[PBEsol] Ti substituting for Sc at the Σ11 (113)[1-10] symmetric tilt grain boundary in L12 Al3Sc, one solute atom per 1.11 nm² (remark: not checked against measurements): segregation energy from a substitutional site in bulk Al3Sc (negative if bound) (most stable site) = -0.18 eV